First-principles data

1. GaAl5P3As3 [No. 156]: DFT (PBEsol) elastic stiffness c13 41.25 GPa, elastic stiffness c33 154.2 GPa, elastic stiffness c44 38.02 GPa, Poisson's ratio (Voigt–Reuss–Hill average) 0.268, empirical Vickers hardness estimate 6.539 GPa